With MACE-MPA-0 (machine-learned potential), we obtain for ZnMnLa6N2 [No. 139] (+1.2% (110) biaxial strain) a lowest optical phonon at the zone centre (negative if imaginary) of 43.25 cm⁻¹.
Calculations on ZnCd3S2Te2 [No. 156] (at p = 3 GPa) with DFT-PBEsol yield a lowest optical phonon at the zone centre (negative if imaginary) of 17.79 cm⁻¹.
With DFT-PBEsol, we obtain for SnNi6Ta [No. 123] ((110)-plane biaxial strain: +2%, cell clamped out of plane) a lowest optical phonon at the zone centre (negative if imaginary) of 104.8 cm⁻¹.
Calculations on Ga3BNAs3 [No. 38] with PET-MAD-S 1.6 (machine-learned potential) yield a lowest optical phonon at the zone centre (negative if imaginary) of 79.83 cm⁻¹.
Calculations on PdPtFeTa [No. 119] (+1% (001) biaxial strain) with PET-OMat-S (machine-learned potential) yield a lowest optical phonon at the zone centre (negative if imaginary) of 118.8 cm⁻¹.
Calculations on Ag2TeI6 [No. 162] with vdW-DF3-opt1 yield a lowest optical phonon at the zone centre (negative if imaginary) of 13.70 cm⁻¹.
With PET-MAD-S 1.6 (machine-learned potential), we obtain for TaPt2 [I4/mmm] a lowest optical phonon at the zone centre (negative if imaginary) of 113.0 cm⁻¹.
With DFT-PBEsol, we obtain for AuRbCsSb [No. 11] a lowest optical phonon at the zone centre (negative if imaginary) of 29.04 cm⁻¹.
With PET-OMAD-S (machine-learned potential), we obtain for Zn2ZrAl [No. 38] a lowest optical phonon at the zone centre (negative if imaginary) of 54.97 cm⁻¹.
With DFT-HSE06, we obtain for β-WO3 [No. 60] (at p = 3 GPa) a lowest optical phonon at the zone centre (negative if imaginary) of -35.93 cm⁻¹.
Calculations on HfSnO4 [No. 47] with DFT-r2SCAN yield a lowest optical phonon at the zone centre (negative if imaginary) of 64.48 cm⁻¹.
Calculations on AlAu5 [No. 65] with DFT-PBEsol yield a lowest optical phonon at the zone centre (negative if imaginary) of 50.66 cm⁻¹.
Calculations on TiSc4N4 [No. 87] with DFT-PBEsol yield a lowest optical phonon at the zone centre (negative if imaginary) of 244.5 cm⁻¹, a resistivity from phonons at 300 K (in the basal plane) of 21.71 μΩ cm, a resistivity from phonons at 300 K (along c) of 35.45 μΩ cm, an electron-phonon coupling constant λ of 0.244 and an electrons' mean free path at 300 K of 8.683 nm.
Calculations on RbZnSbI6 [P312] with DFT-r2SCAN yield a lowest optical phonon at the zone centre (negative if imaginary) of 21.47 cm⁻¹, a mean electronic relative permittivity of 4.354, a long-wavelength refractive index (mean over directions) of 2.087 and a birefringence (extraordinary less ordinary index) of -0.379.
With r²SCAN+rVV10, we obtain for Sn3S4Te2 [P3m1] a lowest optical phonon at the zone centre (negative if imaginary) of 16.74 cm⁻¹.
Calculations on In2CuAsSe2 [No. 119] ((001)-plane biaxial strain: +3%, cell clamped out of plane) with MACE-MPA-0 (machine-learned potential) yield a lowest optical phonon at the zone centre (negative if imaginary) of 50.68 cm⁻¹.
Calculations on Cd2PbS2Te [Imm2] with DFT-r2SCAN yield a lowest optical phonon at the zone centre (negative if imaginary) of 30.38 cm⁻¹.
Calculations on HgZnS2 [P3m1] with Stillinger-Weber (force field) yield a lowest optical phonon at the zone centre (negative if imaginary) of 74.55 cm⁻¹.
With DFT (LDA), we obtain for cubic antiperovskite SnBa3O a lowest optical phonon at the zone centre (negative if imaginary) of 34.80 cm⁻¹.
Calculations on Ta3NbRh4In2 [Amm2] (+1.6% biaxial strain in the (010) plane) with DFT-r2SCAN yield a lowest optical phonon at the zone centre (negative if imaginary) of 60.09 cm⁻¹.
Calculations on La2CN2O2 [No. 164] with DFT-PBEsol yield a lowest optical phonon at the zone centre (negative if imaginary) of 90.54 cm⁻¹.
With DFT-PBEsol, we obtain for Pt3PdIr4 [No. 139] (in the Co4PdPt3 lattice) a lowest optical phonon at the zone centre (negative if imaginary) of 103.0 cm⁻¹.
With DFT-r2SCAN, we obtain for AuAgNb [No. 194] a lowest optical phonon at the zone centre (negative if imaginary) of 57.52 cm⁻¹.
Calculations on Sn2AuCu2Ag [No. 107] (shear strain of +5.4% between the [110] and [001] directions) with DFT-r2SCAN yield a lowest optical phonon at the zone centre (negative if imaginary) of 45.74 cm⁻¹.